{"compound": "vacancy-compensated Lu-doped Pca2₁ HfO₂, Lu on 6.25% of cation sites and vacancies on 1.56% of O sites", "system": "Hf₃₀Lu₂O₆₃ SQS (one configuration), (111) film, in-plane strain 0% biaxial, single domain, long axis labelled 1, polarization axis labelled 3 with its sense taken from the fluorite parent", "method": "r²SCAN", "remark": "not checked against measurements", "piezoelectric constant d33,f of a clamped film (along its normal) [pm/V]": -1.69}
{"compound": "a bilayer of GaSe-type GaInSe2 (Se-In-Ga-Se from the bottom) on SnSe2 in AbC BaaB stacking", "system": "sites lettered from the bottom, anions in capitals, strained to a common lattice", "method": "DFT-LDA", "remark": "not checked against measurements", "valence band maximum relative to the vacuum above [eV]": -5.763, "conduction band minimum relative to the vacuum above [eV]": -5.259}
{"compound": "sublimation Bi2(Et)4(s) → Bi2(Et)4(g)", "system": "molecular solid, P21/c, 2 f.u. per primitive cell", "method": "PBE0-D4//rev-vdW-DF2", "remark": "the same calculation in rev-vdW-DF2 missed its lab check on differences between like compounds", "static sublimation energy (no vibrations) [kJ/mol]": 98.8, "sublimation enthalpy at 298 K [kJ/mol]": 95.2, "D4 dispersion part of the static sublimation energy [kJ/mol]": 111.1}
{"compound": "CH₃CH(CH₃)OH* → CH₃CH(CH₂)OH* + H* step on Mo(110) with a PhCH3 precoverage of 1.1 nm⁻²", "system": "simulation cell of 1.75 nm² in the surface plane", "method": "r2SCAN+rVV10//rev-vdW-DF2", "remark": "the same calculation in rev-vdW-DF2 missed its lab check on clean surfaces' barriers", "activation barrier from the adsorbed reactant [eV]": 0.78}
{"compound": "reaction cyclo[C(CHCH2)CHCHCHCH]* → cyclo[C(CCH2)CHCHCHCH]* + H* on Ru/Si-terminated CsCl-type RuSi(110) precovered with 14.4 Si per nm²", "system": "simulation cell of 0.97 nm² in the surface plane", "method": "harmonic transition-state theory on optB88-vdW//rev-vdW-DF2", "remark": "the same calculation in rev-vdW-DF2 missed its lab check on clean surfaces' barriers; the surface itself rearranges; the barrier may be too high, as the path starts above the reactants' lowest state; the layer rearranges into a higher form than its reference, and a lower one may exist", "log10 of the backward rate constant in s⁻¹ (300 °C, per site at unit coverages)": 0.5}
{"compound": "Sn substituting for Al at the Σ5 (310)[001] symmetric tilt grain boundary in CsCl-type RhAl", "system": "one solute atom per 0.84 nm²", "method": "RPBE", "remark": "not checked against measurements", "segregation energy from a substitutional site in bulk RhAl (negative if bound) (most stable site) [eV]": -1.45}
{"compound": "one Br atom on free-standing bicrystalline graphene with a 21.8° misorientation (pentagon-heptagon tilt boundary)", "method": "r2SCAN+rVV10", "remark": "r2SCAN+rVV10 missed the one such barrier measured; bonds of the sheet break open", "energy relative to the free atom (at the transition state for passing through) [eV]": 9.93, "energy relative to ½ Br2 (at the transition state for passing through) [eV]": 11.09, "energy relative to an adatom on the pristine sheet (at the transition state for passing through) [eV]": 10.67}
{"compound": "gas-phase dissociation Mn(OH)(Me-amd)⁺ → Mn(Me-amd) + OH⁺", "system": "Me-amd: N,N'-dimethylacetamidinato", "method": "ωB97M-V//ωB97X-D3(BJ)", "remark": "not checked against measurements", "dissociation energy at 0 K [eV]": 10.21}
{"compound": "the reaction ScCp2* → Sc(Cp)* + (Cp)* on Sc/Si-terminated ScSi(010) (axes c < a < b)", "method": "rev-vdW-DF2", "remark": "DFT didn't follow the whole path", "Sc-C distance in the transition state (breaking bond) [Å]": 3.26, "magnitude of the transition state's imaginary frequency (rigid slab) [cm-1]": 71, "net Bader charge on the adsorbate in the transition state [e]": -0.65, "zero-point correction to the forward barrier [eV]": -0.05}
{"compound": "InP", "space_group": "No. 216", "system": "P-site S at the 90° In-core Shockley partial, Burgers vector 1/6⟨112⟩, line along ⟨110⟩, glide plane (111), core structure: glide set, with the double-period reconstruction, one defect per 16.7 Å of line", "method": "dielectric-dependent r2SCAN hybrid on r2SCAN geometries", "remark": "the same calculation in r2SCAN missed its lab check in Si; includes the potential of a charged line, which depends on the cell", "binding energy to the dislocation (positive if they attract, charge +1) [eV]": 0.55}
{"compound": "AlN", "system": "calcium–magnesium complex (Ca_Al–Mg_Al), charge +1, spin 3/2, about Cs symmetry, nucleus: N with 3 Al at 1.90 to 1.95 Å and 1 Ca at 2.23 Å, 3.76 Å from the atom with the most spin, mean of 2 alike", "method": "HSE", "remark": "a state with opposed spins is lower; the ground state is unsure", "isotropic ¹⁴N hyperfine coupling a [MHz]": 7.56, "axial ¹⁴N hyperfine coupling b (A∥ = a + 2b) [MHz]": 11.8, "quadrupole coupling eQVzz/h of ¹⁴N [MHz]": 5.26, "field-gradient asymmetry η": 0.01, "net spin on the atom (in its Voronoi cell) [electrons]": 0.749, "net s spin on the atom (in its PAW sphere) [electrons]": 0.018}
{"compound": "amorphous indium zinc oxide with an atomic In:Zn ratio of 1:3", "system": "Zn atom (bonded to 4 O; 3.96 Å from the defect) at interstitial H (charge +1; as a hydroxyl; nearest metals Zn at 2.4 Å, Zn at 2.5 Å, Zn at 2.7 Å, In at 2.8 Å and Zn at 3.0 Å)", "method": "r²SCAN", "remark": "not checked against measurements; a learned potential made the glass; without the cell's charged background, about 0.2 eV higher per unit of positive charge; with the core hole its sign may differ", "initial-state Zn 1s binding-energy shift (relative to its element's mean in the defect-free film) [eV]": -0.04, "initial-state Zn 1s binding-energy shift (relative to the same atom without the defect) [eV]": 0.02}
{"compound": "amorphous indium zinc oxide with an atomic In:Zn ratio of 1:1", "system": "Zn atom (neighbours O at 1.99, 2.01 and 2.03 Å; H at 1.66 Å; nearest metal Zn at 2.77 Å; 1.66 Å from the defect) at an O vacancy with one H 4.1 Å away (charge -1; as H on metal; the missing O was bonded to 2 In and 2 Zn; the metals nearest to the vacant site are Zn at 1.6 Å, In at 1.8 Å, In at 2.5 Å, In at 3.1 Å and Zn at 3.3 Å)", "method": "r²SCAN", "remark": "such values missed their lab check; a learned potential made the glass; metals trap two of the electrons, and in HSE06 such forms are almost never as stable as charge +1", "quadrupole coupling C_Q of ⁶⁷Zn [MHz]": 20.2, "field-gradient asymmetry η": 0.77}
{"compound": "HfO₂", "space_group": "No. 29", "system": "carbon–silicon complex (C_O–Si_Hf), charge +2, at a 4-fold site of O, C1 symmetry, local vibrational mode: the 2nd highest of 3", "method": "RPBE at r2SCAN's lattice", "remark": "its lab check passed, but had no case like this; the structure may be metastable in r2SCAN", "harmonic wavenumber (96-site cell, one k-point) [cm-1]": 893}
{"compound": "freestanding ZnO thin film with (0001) orientation and 6 cation layers derived from the wurtzite structure (P63mc)", "system": "2 by 2 cell, the positive face taking up 4 F⁻ and the negative face the same number of H⁺ for every 36 Å²", "method": "r2SCAN+rVV10", "remark": "not checked against measurements; the relaxation didn't fully converge; without spin, though a triplet is lower in r2SCAN+rVV10", "mean bond length in cation layer 1 (counted from the polarization's positive face) [Å]": 2.097, "mean bond length in cation layer 2 (counted from the polarization's positive face) [Å]": 1.964, "mean bond length in cation layer 3 (counted from the polarization's positive face) [Å]": 1.970, "mean bond length in cation layer 4 (counted from the polarization's positive face) [Å]": 1.971, "mean bond length in cation layer 5 (counted from the polarization's positive face) [Å]": 1.972, "mean bond length in cation layer 6 (counted from the polarization's positive face) [Å]": 2.014}
{"compound": "HfCp(NMe2)3 adsorbed on α-cristobalite SiO2(101) with 4.9 F per nm²", "system": "molecular adsorption, coverage 0.61 nm⁻²", "method": "r2SCAN+rVV10", "shortest nonbonded distance from adsorbate Hf to surface F [Å]": 3.47, "largest change in Hf-C bond length on adsorption [Å]": -0.050, "largest change in Hf-N bond length on adsorption [Å]": 0.021}